compound; space group; system; theory; result
Pb2ZrTiO6; I4mm, tetragonal; Na incorporated on the Pb sublattice (NaPb); the study of a defect (r2SCAN, against HSE06's band edges); defect's formation energy in mid-gap, under the growth that favours it -0.11 eV
wurtzite-derived ZnTiN2; -; Al incorporated on the Ti sublattice (AlTi); the study of a defect (r2SCAN, against HSE06's band edges); defect's formation energy in mid-gap, under the growth that favours it 0.56 eV
sulphotsumoite (Bi3Te2S); -; Ca at an interstitial site (Ca_{i}); the study of a defect (r2SCAN+rVV10, against HSE06's band edges); "defect's formation energy in mid-gap, under the growth that favours it 1.39 eV; interstitial's formation energy in mid-gap, from its element -2.82 eV"
Ba3TaAs3O; Pnma, orthorhombic; Os incorporated on the Ta sublattice (OsTa); the study of a defect (r2SCAN+rVV10, against HSE06's band edges); "defect's formation energy in mid-gap, under the growth that favours it 2.86 eV; defect's formation energy in mid-gap on its cheapest site, under the growth that favours it 2.86 eV"
Al2Te4O11; P21/c, monoclinic; Sb incorporated on the Al sublattice (SbAl); the study of a defect (r2SCAN, against HSE06's band edges, with one trapped carrier's self-interaction removed); defect's formation energy in mid-gap, under the growth that favours it 0.77 eV
Si2ON2; Cmc21; As on Si's site; the study of a defect (r2SCAN, against HSE06's band edges); defect's formation energy in mid-gap, under the growth that favours it 4.40 eV
α-Bi2Mo3O12; -; Cl at an interstitial site (Cl_{i}); the study of a defect (r2SCAN, against HSE06's band edges); "defect's formation energy in mid-gap, under the growth that favours it 1.95 eV; interstitial's formation energy in mid-gap, from its element 0.75 eV"
α-GaN; -; Zr incorporated on the Ga sublattice (ZrGa); the study of a defect (r2SCAN, against HSE06's band edges); defect's formation energy in mid-gap, under the growth that favours it 0.73 eV
rutile TiO2; P42/mnm; interstitial Ni; the study of a defect (r2SCAN, against HSE06's band edges); "defect's formation energy in mid-gap, under the growth that favours it -0.37 eV; interstitial's formation energy in mid-gap, from its element -0.37 eV"
HgCd2Se3; Cc, monoclinic; N incorporated on the Se sublattice (NSe); the study of a defect (r2SCAN+rVV10, against HSE06's band edges); "defect's formation energy in mid-gap, under the growth that favours it 3.94 eV; defect's formation energy in mid-gap on its cheapest site, under the growth that favours it 3.92 eV"
NaLi2LaBi2; P-3m1, trigonal; Ag at an interstitial site (Ag_{i}); the study of a defect (r2SCAN+rVV10, against HSE06's band edges); "defect's formation energy in mid-gap, under the growth that favours it 1.11 eV; interstitial's formation energy in mid-gap, from its element 1.11 eV"
Ga4SiO8; C2/m, monoclinic; Zn at an interstitial site (Zn_{i}); the study of a defect (r2SCAN, against HSE06's band edges, with one trapped carrier's self-interaction removed); "defect's formation energy in mid-gap, under the growth that favours it -0.04 eV; interstitial's formation energy in mid-gap, from its element -0.34 eV"
monoclinic GaTe; C2/m; interstitial S; the study of a defect (r2SCAN+rVV10, against HSE06's band edges); "defect's formation energy in mid-gap, under the growth that favours it 1.74 eV; interstitial's formation energy in mid-gap, from its element 0.72 eV"
tetragonal BaMoO4; -; Co at an interstitial site (Co_{i}); the study of a defect (r2SCAN, against HSE06's band edges); "defect's formation energy in mid-gap, under the growth that favours it 1.14 eV; interstitial's formation energy in mid-gap, from its element 1.14 eV"
Zn8Se7S; F-43m, cubic; Sb incorporated on the Se sublattice (SbSe); the study of a defect (r2SCAN, against HSE06's band edges, with one trapped carrier's self-interaction removed); "defect's formation energy in mid-gap, under the growth that favours it 1.16 eV; defect's formation energy in mid-gap on its cheapest site, under the growth that favours it 1.16 eV"
Bi4Te3S3; R3m, rhombohedral; I incorporated on the Te sublattice (ITe); the study of a defect (r2SCAN+rVV10, against HSE06's band edges); defect's formation energy in mid-gap, under the growth that favours it 0.06 eV